{"formula": "gas-phase reaction MoOCl4 + Si(OH)(CH3)(OSiH3)2 → Mo(OSi(CH3)(OSiH3)2)(OH)Cl4", "case": "second reactant: a molecular model of a silanol beside a methyl; surface modeled: a low-k organosilicate", "xc": "ωB97X-D3(BJ)", "H···O separation in the product after cleavage of this bond [Å]": 4.11}
{"formula": "the transition state of the gas-phase reaction MoO2(acac)2 + SiH3NHSiH3 → MoO2(N(SiH3)2)(acac) + Hacac", "case": "singlet path; second reactant: a molecular model of an imide bridge; surface modeled: silicon nitride; Hacac: acetylacetone (enol), acac: acetylacetonate", "xc": "ωB97X-V", "forming H–O bond length [Å]": 1.17, "Mayer bond order of the incipient H···O bond": 0.58}
{"formula": "gas-phase silylation Ir(acac)(CO)2 + SiHCl3 → Ir(SiCl3)(CO)2 + Hacac", "case": "Hacac: acetylacetone (enol), acac: acetylacetonate", "xc": "ωB97X-D3(BJ)", "remark": "an atom bridges the metal and another atom in the product", "new H–O bond length in the second product [Å]": 1.01, "Mayer bond order of the new H-O bond in the second product": 0.86}
{"formula": "TS of the protolysis Si(OCH₃)₄(g) + CH₃SH(g) → Si(OCH₃)₃(SCH₃)(g) + CH₃OH(g)", "case": "singlet path", "xc": "ωB97X-D3(BJ)", "forming H–O bond length [Å]": 1.08, "Mayer bond order of the incipient H···O bond": 0.59}